Computed values

Calculations on the reaction ZrCp2Cl2* + AlH3* → ZrCp2Cl* + AlH3Cl* on Al-terminated D023-ZrAl3(110) with rev-vdW-DF2 yield a Zr-Cl distance in the transition state (breaking bond) of 3.13 Å, a Cl-Al distance in the transition state (forming bond) of 2.72 Å, a magnitude of the transition state's imaginary frequency (rigid slab) of 105 cm-1, a net Bader charge on the adsorbate in the transition state of -1.85 e and a zero-point correction to the forward barrier of -0.03 eV.